Calculated properties

formula & symmetry & system & theory & remark & substitution energy E$_{sub}$ [eV] \\
\hline
orthorhombic AgC$_{4}$N$_{3}$ & Ima2 & Cu substitutional on Ag, 1/4 substitution & HSE06+D3(BJ) & - & -0.52 \\
monoclinic BaIrO$_{3}$ & C2/c & Gd substitutional on Ba (10-fold site), 1/6 substitution & SevenNet-l3i5 (machine-learned potential) & - & -1.34 \\
hexagonal PtRu$_{3}$ & P6$_{3}$/mmc & Ag substitutional on Ru, 1/18 substitution & SCAN+rVV10 & doubtful: it includes the strain energy of another functional's geometry & 1.47 \\
monoclinic MoSe$_{10}$Ta$_{4}$ & Cm & Bi substitutional on Ta (site 3 of 4), 1/12 substitution & r2SCAN+D3(BJ) & - & 3.98 \\
RbLi2SbBr6 & R-3 & Sn substituting for Sb, 1 in 4 & r2SCAN+rVV10 & - & -0.15 \\
monoclinic Bi$_{2}$RhY & C2/m & Au substitutional on Rh, 1/8 substitution & r2SCAN+SOC & doubtful: it includes the strain energy of another functional's geometry & 0.20 \\
monoclinic Ag$_{5}$Ba$_{6}$Ga & C2/m & In substitutional on Ag (site 3 of 3), 1/10 substitution & HSE & - & -0.48 \\
tetragonal OTeU & P4/nmm & S substitutional on O, 1/8 substitution & MACE-MPA-0 (machine-learned potential) & - & 4.00 \\